{"formula": "In3Lu3Te2Se4", "sg": "P1", "xc": "HSE06 hybrid DFT", "volume [Å³/atom]": 30.7}
{"formula": "(010) TiSi3C4 surface", "sg": "Cm", "case": "7.8 Å thick", "xc": "GGA-PBEsol", "ionization energy [eV]": 4.91}
{"formula": "Sn4ZnRh2", "sg": "R-3m", "xc": "r2SCAN meta-GGA", "density of states within about 0.2 eV of the Fermi level [states/eV per atom]": 0.385}
{"formula": "Pd14MnW", "sg": "P4/mmm", "case": "V_Pd× (site 4 of 5), 32 atoms/cell", "xc": "GGA-PBEsol", "density of states within about 0.4 eV of the Fermi level [states/eV per atom]": 1.041, "spin polarisation near the Fermi level [%]": 3.54, "net spin moment of the cell [μB]": 8.301, "largest spin moment on one atom [μB]": 3.824}
{"formula": "AlCoCl6", "case": "V_Cl× in a sheet, 32 atoms/cell", "xc": "HSE06 hybrid DFT", "remark": "doubtful: the cells may be in different spin or electronic states, so their differences needn't come from the stated change", "electron affinity [eV]": 6.63}
{"formula": "GaVO3", "sg": "P63/mmc", "case": "In_Ga, 1 of 8 replaced", "xc": "r2SCAN0", "remark": "doubtful", "calculated widest gap near the Fermi level [eV]": 3.318, "calculated gap between filled and empty levels [eV]": 3.318}
{"formula": "V4InC2Sb", "sg": "P-6m2", "case": "(11-20) surface, 6.1 Å film", "xc": "r2SCAN+SOC", "work function [eV]": 4.12}
{"formula": "Al4Co2TaTi", "sg": "P4mm", "case": "Hf_Ta, 1 of 4 replaced", "xc": "SevenNet-l3i5 (machine-learned potential)", "remark": "doubtful: it relaxed to a cell whose proportions differ from the given one's by over 8%", "substitution energy [eV]": -0.16}
{"formula": "ordered Hg0.25Zn0.75Te", "sg": "P1", "xc": "DFT-LDA", "calculated widest gap near the Fermi level [eV]": 0.503, "calculated gap between filled and empty levels [eV]": 0.503}
{"formula": "W2O3Br4", "sg": "C2/m", "xc": "rev-vdW-DF2", "energy of formation [eV/atom]": -1.46}
{"formula": "CsKZn2As2", "sg": "P-3m1", "case": "(11-20) surface, 6.3 Å film", "xc": "HSE12", "remark": "doubtful: it includes the strain energy of another functional's geometry", "surface energy [J/m2]": 0.42}
{"formula": "Ga3Ni2Ca3", "sg": "C2/m", "xc": "MACE-MPA-0 (machine-learned potential)", "shear modulus (Hill average) [GPa]": 24.17, "Young's modulus (Hill average) [GPa]": 60.89, "Poisson's ratio (Hill average)": 0.260, "longitudinal speed of sound in a polycrystal [km/s]": 4.194, "transverse speed of sound in a polycrystal [km/s]": 2.390, "elastic Debye temperature [K]": 282.6}
{"formula": "(100) HgTl2GeTe4 surface", "sg": "I-42m", "case": "12.5 Å thick", "xc": "DFT-LDA", "electron affinity [eV]": 4.75}
{"formula": "InAuPd4", "sg": "C2/m", "xc": "HISS", "density of states within about 0.2 eV of the Fermi level [states/eV per atom]": 0.264}
{"formula": "(11-20) InB2P2As surface", "sg": "P3m1", "case": "7.0 Å thick", "xc": "DFT-LDA", "electron affinity [eV]": 4.76}
{"formula": "Zn2SnO4", "sg": "Cmmm", "case": "(110) surface, 14.4 Å film", "xc": "DFT-LDA", "ionization energy [eV]": 6.91, "experiment": "Zn2SnO4 (Fd-3m): ionisation energy = 7.94 eV"}
{"formula": "In2Au2Sn", "sg": "P21/m", "case": "(010) surface, 9.4 Å film", "xc": "GGA-PBEsol", "work function [eV]": 4.42}
{"formula": "Au3SrBa2O6", "sg": "C2/m", "xc": "r2SCAN meta-GGA", "density of states within about 0.4 eV of the Fermi level [states/eV per atom]": 1.117, "energy of mixing from BaAuO2 and SrAuO2 in the R-3m structure [meV/atom]": 1.661}
{"formula": "ordered In0.6Ga0.4P0.8As0.2", "sg": "I-4m2", "case": "Si_As, 1 of 5 replaced", "xc": "r2SCAN meta-GGA", "lattice constant a [Å]": 4.046, "lattice constant c [Å]": 29.21, "mean distance from the doped site to its 4 nearest neighbours [Å]": 2.540, "change in volume per atom [%]": -0.140}
{"formula": "HfSTe", "sg": "P3m1", "case": "2D sheet, 1 ML", "xc": "r2SCAN meta-GGA", "remark": "doubtful: it includes the strain energy of another functional's geometry", "energy of formation [eV/atom]": -1.37}
{"formula": "ZrS", "sg": "I41md", "case": "W_Zr, 1 of 18 replaced", "xc": "r2SCAN+D3(BJ)-ATM", "substitution energy [eV]": 4.52}
{"formula": "AlNb4C3 MAX phase", "case": "Mo_Nb (3-fold site), 12.5% Mo substitution", "xc": "rev-vdW-DF2", "density of states within about 0.4 eV of the Fermi level [states/eV per atom]": 0.357}
{"formula": "Sc7P3", "sg": "P63mc", "case": "W_Sc (site 1 of 3), 1 of 28 replaced", "xc": "r2SCAN+SOC", "substitution energy [eV]": 1.05}
{"formula": "NiNb", "sg": "P4/mmm", "xc": "BEEF-vdW", "volume [Å³/atom]": 14.4}